| Crystal | Symmetry | Method | Result |
|---|---|---|---|
| tetragonal InRhZn2 | No. 119 | r2SCAN meta-GGA | DOS at the Fermi level 0.28 per eV per atom |
| tetragonal Al5Ni2Zr | No. 139 | r2SCAN meta-GGA | modulus of the nickel nuclear quadrupole coupling e²Qq/h 5.33 MHz; highest Ni NQR frequency 2.67 MHz |
| rhombohedral C2K2O6Pb | No. 166 | r2SCAN + spin-orbit coupling | spin-splitting energy ΔE (VB) 0.00 meV; VB spin-splitting coefficient α 0.00 eV Å; conduction band spin-splitting energy 0.00 meV; conduction band spin splitting parameter α_c 0.00 eV Å |
| trigonal In2Pt3RhY2 | No. 156 | r2SCAN meta-GGA | absorptive part of the interband relative permittivity at 3 eV 10; absorptive part of the interband relative permittivity at 5 eV 8.4 |
| La3YS6 | R-3 | r2SCAN+rVV10 shifted to the HSE06 gap | static index of refraction (electronic only) 2.30; clamped-ion dielectric permittivity ε(∞) 5.29; index of refraction n for 589 nm light 2.42; optical anisotropy Δn in the long-wavelength limit 0.038; Δn at 589 nm 0.042; ν_d 15 |
| orthorhombic Cl8FeNa5 | No. 65 | r2SCAN+U+rVV10 | hole effective mass along the a axis 5.4 m_0; hole effective mass along the c axis 15 m_0; m_h* along b 26 m_0 |
| orthorhombic ordered HgI0.5Br1.5 | No. 25 | r2SCAN+rVV10 shifted to the HSE06 gap | calculated onset energy in excess of the band gap E_g 0.18 eV; lowest photon energy with direct absorption coefficient α_dir ≥ 10 μm⁻¹ 3.09 eV; direct-transition absorption coefficient α(589 nm) 0.86 per μm; ideal solar conversion efficiency of a 0.5 micron thick PV cell without phonon-assisted absorption 19.5 % |
| tetragonal Ga6InMg | No. 123 | r2SCAN meta-GGA | mass per unit volume 6.09 g cm⁻³ |